Computed values

We ran r2SCAN on an H atom (neighbours In at 2.23 Å (which has 5 O); nearest O at 1.76 and 2.51 Å; H at 2.27 Å) at an O vacancy holding two H (charge +1; as two H on metals; the missing O was bonded to 2 In, 1 Ga and 1 Zn; nearest metals Ga at 1.7 Å, Zn at 2.0 Å, In at 2.6 Å, In at 2.9 Å and Ga at 3.1 Å) in amorphous InGaZnO4 of low density (5.53 g/cm³) (remark: a learned potential made the glass; the structure isn't a minimum in HSE06; this form is never the stable one in HSE06) and found that its net s spin on the atom (in its PAW sphere) is 0.232 electrons.
We ran r2SCAN on an O atom (neighbours Ga at 1.87 Å (which has 3 O), Ga at 1.88 Å (4 O), In at 2.21 Å (6 O); 2.9 Å from the defect) at an O vacancy (charge +1; the missing O was bonded to 3 In and 1 Ga; nearest metals Ga at 1.8 Å, In at 2.3 Å, In at 2.6 Å, In at 2.7 Å and Ga at 3.6 Å) in non-crystalline In-Ga oxide of metal composition In:Ga = 1:1 (remark: a learned potential made the glass; this form is never the stable one in HSE06) and found that its net s spin on the atom (in its PAW sphere) is 0.007 electrons and its net p spin on the atom (in its PAW sphere) is 0.055 electrons.
When a Ga atom (neighbours O at 1.82, 1.82 and 1.82 Å; nearest metal Zn at 2.97 Å; 1.83 Å from the defect) with the most spin in its sphere at an O vacancy (charge +1; the missing O was bonded to 1 Ga and 3 Zn; nearest metals Ga at 1.8 Å, Zn at 1.9 Å, Zn at 2.3 Å, Zn at 2.7 Å and Zn at 3.0 Å) in amorphous multicomponent oxide with In, Ga and Zn cations in a mole ratio of 1:3:6 is calculated with r2SCAN (remark: a learned potential made the glass; this form is never the stable one in HSE06), the net s spin on the atom (in its PAW sphere) is 0.056 electrons, the net p spin on the atom (in its PAW sphere) is 0.084 electrons and the net d spin on the atom (in its PAW sphere) is 0.012 electrons.
When an O atom (neighbours Zn at 1.93 Å (which has 4 O), Zn at 2.02 Å (4 O), Zn at 2.04 Å (4 O), Zn at 2.20 Å (4 O); H at 2.30 Å; 2.3 Å from the defect) with the most spin in its sphere at an O vacancy holding two H (charge +1; as two H on metals; the missing O was bonded to 4 Zn; nearest metals Zn at 1.7 Å, Zn at 2.0 Å, Zn at 2.5 Å, Zn at 3.2 Å and Zn at 3.5 Å) in non-crystalline In-Zn oxide of metal composition In:Zn = 1:3 is calculated with r2SCAN (remark: a learned potential made the glass; the structure isn't a minimum in HSE06; this form is never the stable one in HSE06), the net s spin on the atom (in its PAW sphere) is 0.005 electrons and the net p spin on the atom (in its PAW sphere) is 0.182 electrons.
When a Zn atom (neighbours O at 1.98, 2.02, 2.03 and 2.26 Å; H at 1.71 Å; nearest metal Zn at 3.05 Å; 1.71 Å from the defect) at an O vacancy holding two H (charge +1; as two H on metals; the missing O was bonded to 1 In and 3 Zn; nearest metals Zn at 1.7 Å, In at 1.9 Å, Zn at 2.2 Å, Zn at 2.7 Å and In at 3.2 Å) in non-crystalline In-Zn oxide of metal composition In:Zn = 1:2 is calculated with LAK on r²SCAN geometries (remark: a learned potential made the glass; this form is never the stable one in HSE06), the net s spin on the atom (in its PAW sphere) is -0.003 electrons, the net p spin on the atom (in its PAW sphere) is 0.003 electrons and the net d spin on the atom (in its PAW sphere) is 0.041 electrons.
When an O atom (neighbours Zn at 1.89 Å (which has 3 O), Zn at 1.95 Å (4 O), In at 2.14 Å (5 O); 3.33 Å from the defect) at an O vacancy (charge +1; the missing O was bonded to 1 In, 1 Ga and 2 Zn; nearest metals Zn at 1.8 Å, Zn at 2.1 Å, In at 2.1 Å, Ga at 2.4 Å and Zn at 3.5 Å) in amorphous multicomponent oxide with In, Ga and Zn cations in a mole ratio of 1:1:2 is calculated with HSE06 on r²SCAN geometries (remark: a learned potential made the glass; it may ionize in a larger cell; this form is never the stable one in HSE06), the net s spin on the atom (in its PAW sphere) is 0.005 electrons and the net p spin on the atom (in its PAW sphere) is 0.047 electrons.
We ran HSE06 on r²SCAN geometries on a Zn atom (neighbours O at 1.92, 1.95 and 1.96 Å; nearest metal Zn at 2.53 Å; 2.19 Å from the defect) with the most spin in its sphere at an O vacancy (charge +1; the missing O was bonded to 5 Zn; nearest metals Zn at 2.2 Å, Zn at 2.2 Å, Zn at 2.3 Å, Zn at 2.4 Å and Zn at 2.7 Å) in non-crystalline Ga-Zn oxide of metal composition Ga:Zn = 1:5 (remark: a learned potential made the glass; it may ionize in a larger cell; this form is never the stable one in HSE06) and found that its net s spin on the atom (in its PAW sphere) is 0.057 electrons, its net p spin on the atom (in its PAW sphere) is 0.049 electrons and its net d spin on the atom (in its PAW sphere) is 0.009 electrons.
When a Ga atom (neighbours O at 1.84, 1.86, 1.87 and 1.95 Å; nearest metal Ga at 2.96 Å; 3.73 Å from the defect) at an O vacancy (charge +1; the missing O was bonded to 3 Ga; nearest metals Ga at 1.7 Å, Ga at 1.8 Å, Ga at 2.3 Å, Ga at 3.4 Å and Ga at 3.4 Å) in non-crystalline Ga-Zn oxide of metal composition Ga:Zn = 5:1 is calculated with LAK on r²SCAN geometries (remark: a learned potential made the glass; this form is never the stable one in HSE06), the net s spin on the atom (in its PAW sphere) is 0.002 electrons, the net p spin on the atom (in its PAW sphere) is 0.002 electrons and the net d spin on the atom (in its PAW sphere) is 0.001 electrons.